Calculated properties

- InAl₃Sb₂As₂ (Amm2): HSE bulk modulus 60 GPa
- Ca₂La₂Ir (P4/mmm): GGA-PBEsol bulk modulus 43 GPa
- TiNbN₂ (Pmma): PET-OMat-S (machine-learned potential) bulk modulus 282 GPa
- Pd₂P (Fm3̄m): HSE bulk modulus 174 GPa
- ordered Zr₀.₅Hf₀.₅Ir₃ (P4/mmm): GGA-PBEsol bulk modulus 302 GPa
- Ti₂Ru₃ (I4/mmm): PET-OMat-S (machine-learned potential) bulk modulus 213 GPa
- Ge₃S₄Se₂ (P3m1): rVV10 bulk modulus 40 GPa
- Cs₂CaMnBr₆ (P3̄m1): PET-OMat-S (machine-learned potential) bulk modulus 9 GPa
- Zr₅Mo₂ (I4/mmm): PET-OMAD-S (machine-learned potential) bulk modulus 99 GPa
- Zr6AgIn (Pm-3): GGA-PBEsol bulk modulus 110 GPa
- SrGa₂Bi (P4/mmm): GGA-PBEsol bulk modulus 42 GPa
- MgCd2ZnSe4 (Cm): GGA-PBEsol bulk modulus 53 GPa
- Nb₅Pt (Cmmm): PET-OMat-S (machine-learned potential) bulk modulus 188 GPa
- silver aluminate (I4̄2d): GGA-PBEsol bulk modulus 127 GPa
- MgZnZr₂Bi₂ (Imma): PET-OMAD-S (machine-learned potential) bulk modulus 58 GPa
- scheelite-type zirconium germanate: r²SCAN bulk modulus 228 GPa; vs observed: bulk modulus = 238 GPa
- SrCa3Ni4C4 (I-42m): GGA-PBEsol bulk modulus 99 GPa
- ordered Be₂Zr₀.₅Ti₀.₅ (Immm): PET-MAD-S 1.6 (machine-learned potential) bulk modulus 101 GPa
- BaTiNb₂O₈ (P3̄m1): PET-OMAD-S (machine-learned potential) bulk modulus 70 GPa
- MnFe₂Ni₃ (P2/m): MEAM (force field) bulk modulus 172 GPa
- Na2HgSnSeS3 (P1): GGA-PBEsol bulk modulus 27 GPa
- TaTiCN (Pmm2): PET-OMat-S (machine-learned potential) bulk modulus 244 GPa
- scandium oxysulfide (P3̄m1): GGA-PBEsol bulk modulus 149 GPa
- HgCd₅S₄Te₂ (R3): HISS bulk modulus 54 GPa
- pyrite-type platinum dibismuthide: PET-OMAD-S (machine-learned potential) bulk modulus 88 GPa
- Lu₂GeMoO₈ (I4̄): PET-MAD-S 1.6 (machine-learned potential) bulk modulus 154 GPa
- Ru₃Al₂Sn (P3̄m1): GGA-PBEsol bulk modulus 215 GPa
- LaPdAuZn (R3m): SevenNet-l3i5 (machine-learned potential) bulk modulus 82 GPa
- TaWN (P31m): MACE-MPA-0 (machine-learned potential) bulk modulus 267 GPa
- Al4InP4Sb (I-4): GGA-PBEsol bulk modulus 75 GPa
- SrCo₂Pb₂ (I4/mmm): GGA-PBEsol bulk modulus 69 GPa
- ordered Al₀.₄Ga₀.₆N (Imm2): PET-OMAD-S (machine-learned potential) bulk modulus 186 GPa